We ran r2SCAN+rVV10 on orthorhombic Bi3Pd2Ba2 (Cmcm) and found that its nearest neighbours (Pd–Bi) is 2.83 Å, its nearest neighbours (Ba–Pd) is 3.16 Å and its nearest neighbours (Ba–Bi) is 3.47 Å.